Computed values

[PBE0-D3(BJ)//ωB97X-D3(BJ)] gaseous SiClBrI, name: bromochloroiodosilyl radical (remark: not checked against measurements): vertical ionization energy = 8.58 eV, vertical electron affinity = 2.07 eV, adiabatic electron affinity = 2.99 eV, anion vertical detachment energy = 3.61 eV
[scalar-relativistic r²SCAN] K–Cu pair (neutral atoms, isolated), most stable electronic state found within the spin-unrestricted approach: expectation value of S² (1.1 Å apart) = 0.00, expectation value of S² (1.2 Å apart) = 0.00, expectation value of S² (1.3 Å apart) = 0.00, expectation value of S² (1.4 Å apart) = 0.00, expectation value of S² (1.5 Å apart) = 0.00, expectation value of S² (1.6 Å apart) = 0.00